Calculated properties

With PBEsol ΔSCF on r²SCAN+rVV10 geometries, we obtain for a Cl atom (in Cl5W; bonded to W; Cl-W 2.28 Å; one of 2 alike) of reacted WCl6 (split into Cl5W (on Hf and O) and Cl (on Hf)) on hydroxylated (-111) surface of monoclinic HfO2 with 2.3 terminal and 2.3 bridging OH groups per nm² (0.76 nm⁻² coverage) (remark: not checked against measurements; other products may be lower; less sure, as electrons probably drifted into a level that the hole pulls down) a core-level Cl 2p3/2 binding-energy shift (relative to Cl bonded to W in gaseous WCl6) of -1.34 eV.